Computed values

[LDA] Cd₃Se₂Te₂Zn in Amm2, neutral vacancy on the Zn sublattice, 32-atom cell, from the pure elements (remark: doubtful: it includes the strain energy of another functional's geometry): defect formation enthalpy ΔH_f = 2.50 eV
[HSE06+D3(BJ)] S₅TeTi₃ in P3m1, neutral vacancy on the Ti sublattice (site 3 of 3), 36-atom cell, from the pure elements (remark: doubtful: it includes the strain energy of another functional's geometry): defect formation enthalpy ΔH_f = 4.73 eV
[MACE-MPA-0 (machine-learned potential)] Ba₃O₉TaZr₂ in P3̄m1, neutral Zr on the Ba site (site 2 of 2), 30-atom cell, from the pure elements: defect formation enthalpy ΔH_f = 3.30 eV
[r2SCAN] S₆SeSn₄Te in Cm, neutral Se on the S site (site 1 of 4), 24-atom cell, from the pure elements: defect formation enthalpy ΔH_f = 0.10 eV
[MACE-MPA-0+D3(BJ) (machine-learned potential)] AgF₆KRu in P312, neutral H interstitial, 27-atom cell, from the pure elements: defect formation enthalpy ΔH_f = -0.49 eV
[optB88-vdW] Zn₃Zr₂ in P4/mbm, neutral vacancy on the Zr sublattice, 30-atom cell, Zr-rich (remark: doubtful: it includes the strain energy of another functional's geometry): defect formation enthalpy ΔH_f = 2.97 eV
[r2SCAN] Ag₃Ni₃O₈Te in C2/m, neutral vacancy on the O sublattice (next to 2 Ni and 1 Te), 30-atom cell, from the pure elements: defect formation enthalpy ΔH_f = 2.26 eV
[PBEsol] NaAuO2 in P21/m, neutral Au interstitial, 32-atom cell, from the pure elements: defect formation enthalpy ΔH_f = 2.60 eV